Simulation summary

With DFT (PBE), we obtain for Al2PAs (space group R3m) (remark: without LO-TO splitting) a highest phonon wavenumber at q = 0 (without LO–TO splitting) of 409 cm^-1.

With DFT (PBE), we obtain for InAl2P3 (space group P3m1) (shear strain of +3.6% between the [0001] and [1-100] directions) a mean nearest-neighbor separation of 2.407 angstrom, a distance from indium to the closest atom in its first coordination shell of 2.503 angstrom and a first-shell In bond distance (max.) of 2.572 angstrom.

Calculations on a 2D slab of ZrMo2O8 (biaxially strained in plane by +2%) with DFT (PBE) (remark: doubtful) yield a hole effective mass mh* harmonically averaged over directions of 5.720 m_0.

With DFT-LDA, we obtain for CuPt-ordered GaAlAs2 (-0.75% strain applied along the [0001] axis) a strain energy per atom of 0.527 meV/atom and a stress along the uniaxial loading direction (positive for tension) of -0.985 GPa.

Calculations on TiSiO4 (space group Cmmm) with rSCAN yield a hole effective mass mh* harmonically averaged over directions of 1.784 m_0.

Calculations on Zn3WN4 (space group P21) with MACE-MPA-0 (machine-learned potential) yield a G_Hill of 38.30 GPa, a Hill-averaged Young's modulus of 101.4 GPa, a highest Gamma-point phonon wavenumber of the calculated cell of 831.9 cm^-1, an energy relative to the Pmn21 ordering of 135.9 meV/atom, a Voigt-Reuss-Hill Poisson ratio ν_VRH of 0.324 and a longitudinal wave speed cL in a polycrystal of 4.588 km s⁻¹.

Calculations on Ag2CuBi (space group P3m1) with MACE-MPA-0 (machine-learned potential) yield an elastic tensor component C44 of 7.53 GPa, a Voigt-Reuss-Hill Poisson ratio ν_VRH of 0.442, a longitudinal wave speed cL in a polycrystal of 2.697 km s⁻¹, a shear sound speed (polycrystalline) of 0.872 km s⁻¹ and an elastic Debye temperature θD of 107.4 K.

With PET-OMat-S (machine-learned potential), we obtain for TaNbV2N4 (space group Pm) a G_Hill of 225.8 GPa and a Hill-averaged Young's modulus of 551.6 GPa.

Calculations on In (space group Fm-3m) with WC yield a N(E) within ~0.2 eV of EF of 0.483 states/eV per atom, an average Fermi velocity of 13.61 10⁵ m/s, an elastic tensor component C11 of 40.28 GPa and an elastic tensor component C12 of 43.42 GPa.

Calculations on CuInTe2 (space group P3m1) with DFT (PBEsol) yield a B0 of 46 GPa. Measurements on CuInTe2 (chalcopyrite, I-42d) find a bulk modulus of 45.4 GPa.

With vdW-DF-C09, we obtain for Sr2SnZrO6 (space group Amm2) (under 8 GPa) (remark: doubtful) a hole effective mass mh* harmonically averaged over directions of 1.270 m_0.

Calculations on Mg6ZnS7 (space group R-3m) with DFT (PBEsol) yield a hole effective mass mh* harmonically averaged over directions of 0.863 m_0.

With DFT (r2SCAN), we obtain for KNa3NiO3 (space group Cc) a net magnetization of 0.25 μB/atom.

With PBEsol+U, we obtain for ScYAl2O6 (space group I-42m) a theoretical band gap Eg of 2.99 eV.

Calculations on GeHf3O8 (space group P312) with DFT (r2SCAN) yield a density of 3.820 g/cm³, a mean nearest-neighbor separation of 1.852 angstrom, a cell parameter a of 6.043 angstrom, a c of 20.24 angstrom and an average distance from the Hf site to its 4 nearest neighbors of 1.936 angstrom.

With DFT (PBEsol), we obtain for In2Ga2AlAs5 (space group Cm) (lattice parameters set to In2Ga2AlP5 values) a mean nearest-neighbor separation of 2.397 angstrom and an average distance from the As site to its 4 nearest neighbors of 2.437 angstrom.

With BLYP, we obtain for Ti3SnO8 (space group Immm) an average volume per atom of 11.5 Å3/atom.

With PET-OMAD-S (machine-learned potential), we obtain for InBN2 (space group P3m1) (remark: doubtful: it includes the strain energy of another functional's geometry) a formation energy per atom of 0.44 eV per atom.

Calculations on ZrMoTi2O8 (space group C222) with DFT (PBE) yield a net magnetization of 0.16 μB/atom.

Calculations on Ru7Fe5B3 (space group P2/m) with DFT (PBE) yield an average volume per atom of 11.8 Å3/atom.

Calculations on BiAsSeTe2 (space group R3m) (lattice parameters set to BiSbSeTe2 values) with PBE+D3(BJ) (remark: without LO-TO splitting) yield a highest phonon wavenumber at q = 0 (without LO–TO splitting) of 179 cm^-1.

With GW (G0W0@PBEsol), we obtain for ScGaO3 (space group R3c) a theoretical direct band gap of 5.657 eV.

Calculations on CdGe4Se2Te3 (space group I4mm) with DFT (PBE) yield a density of 5.855 g/cm³, a mean nearest-neighbor separation of 2.742 angstrom, a cell parameter a of 4.145 angstrom, a c of 31.16 angstrom and an average distance from the Cd site to its 5 nearest neighbors of 2.987 angstrom.

Calculations on KCdSb (space group P4/nmm) ((001) in-plane biaxial strain of +2%) with PET-OMat-S (machine-learned potential) yield a frequency of the lowest Γ-point optical mode (negative values denote imaginary frequencies) of 42.85 cm^-1.